DFT results

| Compound | Case | Theory | Remark | Result |
|---|---|---|---|---|
| Si dangling bond (backed by two O and one Si) with Al in place of the Si near the interface of SiO2 on Si(001) (model 2) | in the amorphous SiO2, 0.9 Å away from interface 1 | hybrid DFT (HSE06) | one site in one model; the defect moves or rebonds away from this site; a hybrid's energy for a metal is a doubtful reference; not checked against measurements | passivation reaction energy (negative if exothermic) exchanging atoms with fcc Al and Si (Fermi level at mid-gap of Si) -1.40 eV |
| Si dangling bond (backed by three N) with the Si replaced by Al, near the interface of Si3N4 on the polar faces of Al0.25Ga0.75N | amorphous Si3N4 on Al0.25Ga0.75N(000-1) (N face), interface no. 2, 1.0 Å from the interface into the Si3N4 | HISS | one site in one model; a hybrid's energy for a metal is a doubtful reference; not checked against measurements | passivation reaction energy (negative if exothermic) exchanging atoms with fcc Al and Si (Fermi level at mid-gap of Al0.25Ga0.75N) -0.73 eV |
| a Si dangling bond (backed by two O and one Si) with Al in place of the Si near the interface of SiO2 on Si0.75Ge0.25(110) strained to Si | 1.4 Å into the amorphous SiO2 from interface 1 | HISS | one site in one model; a hybrid's energy for a metal is a doubtful reference; not checked against measurements | passivation reaction energy (negative if exothermic) exchanging atoms with fcc Al and Si (Fermi level at mid-gap of Si0.75Ge0.25) -1.59 eV |